Calculated properties

Within r²SCAN with HSE06 band edges, the H(i) defect in BaSi6N8 (space group Imm2) (remark: further charges may be stable) is found to have a (1+/1-) thermodynamic transition level above the valence band edge of 3.04 eV and a (1+/1-) thermodynamic transition level below the conduction band edge of 1.47 eV.
The V(C)⁰ defect in antiperovskite Gd3AlC (carbon chemical potential at its upper limit) was studied in DFT-r2SCAN, where its formation energy E_f equals 0.8 eV.
Within DFT-r2SCAN, a random solid solution of Ti2AlC0.75N0.25 (space group P6_3/mmc) is found to have a ΔEf of -0.9 eV/atom.
Within DFT-r2SCAN, a random solid solution of Lu2Ru1.75Sn0.25O7 (space group Fd-3m) is found to have a ΔEf of -2.5 eV/atom.